DFT-PBEsol gives Al1 Cu1 Lu1 (10-10) (P-62m, hexagonal) (film thickness 6.0 Å) (remark: doubtful) a density of electronic states g(E) within roughly 0.2 eV on either side of the Fermi level of 0.906 states/eV per atom.
DFT-r2SCAN predicts that GdAgSi (P-62m) has a density of electronic states g(E) within roughly 0.4 eV on either side of the Fermi level of 0.198 states/eV per atom, a spin polarisation of the electronic states near the Fermi level of 2.83 % and a largest local magnetic moment (spin contribution) of 7.092 μ_B.
DFT-HSE06 gives neutral interstitial Au in Au3 Ge1 Sn4 Sr2 (P-4m2, tetragonal) (30-atom host supercell, chemical potentials taken from the elemental phases) (remark: doubtful: it includes the strain energy of another functional's geometry) a ΔE<sub>f</sub> of 1.25 eV.
r2SCAN+rVV10 gives Pd13 Te3 (Fd-3m, cubic) a density of electronic states g(E) within roughly 0.4 eV on either side of the Fermi level of 0.571 states/eV per atom.
BEEF-vdW gives a neutral S vacancy (site 6 of 7) in Nb2Sn2S7Se (P3m1) (36-atom cell, from the pure elements) (remark: doubtful: it includes the strain energy of another functional's geometry) a ΔE<sub>f</sub> of 2.00 eV.
PET-MAD-S 1.6 (machine-learned potential) gives Cd5 S3 Te2 (R3m, rhombohedral) a frequency of the lowest Γ-point optical mode (negative values denote imaginary frequencies) of 23.02 1/cm.
DFT-HSE06 gives the (001) surface of EuGa (C2/m) (15.7 Å film) a density of electronic states g(E) within roughly 0.2 eV on either side of the Fermi level of 0.492 states/eV per atom, a spin polarisation of the electronic states near the Fermi level of 2.44 % and a largest local magnetic moment (spin contribution) of 7.039 μ_B.
DFT-PBEsol predicts that the (110) surface of Zr4NbPd3 (P4/mmm) (4.8 Å film) has a surface energy σ of 1.69 J/m2.